At the HISS+SOC level, Pd$_4$Pt$_2$Ge$_3$ (#38) (remark: doubtful: the cell and its end members may not have kept one structure) shows an energy of mixing from Pt2Ge and Pd2Ge in the P-62m structure of -43.31 meV/atom.